MACE-MPA-0 (machine-learned potential) gives trigonal CuAsS (P-3m1) (ε$_{biax}$ = -1.6% in the (10-10) plane) a strain-induced change in total energy of 3.493 meV atom⁻¹ and a mean in-plane stress (negative in compression) of -1.764 GPa. r2SCAN meta-GGA gives orthorhombic ordered Hf$_{0.5}$Zr$_{0.5}$SnO$_4$ (Immm) a ρ of 7.067 g/cm3, a mean NN distance of 2.072 Å, a lattice parameter a of 6.420 Å, a b-axis length of 6.788 Å, a cell length c of 6.848 Å and a mean bond length at the Hf site for 6-fold coordination of 2.084 Å. DFT-LDA predicts that trigonal Ga$_4$N$_3$Sb (P3m1) (with the lattice vectors of Ga$_4$N$_3$As) has an electronic DOS in a window of about ±0.2 eV centered on the Fermi energy of 0.320 states/eV per atom. EAM (force field) gives orthorhombic Ta$_3$W$_4$Mo (Pmm2) a V/N of 17.1 Å³ per atom.